Calculated properties

At the revPBE level, rutile MnF2 in #136 shows a m_spin(Mn) of 4.22 μ_B. When it is measured, the ordered moment is 5 μB (rutile, for Mn).

At the revPBE level, hexagonal MnPtGa shows a m_spin(Mn) of 3.76 μ_B.